Simulation summary

formula	space group	method	average volume per atom [Å^3/atom]
ordered LiCdP0.5Sb0.5	R3m	BEEF-vdW	22.7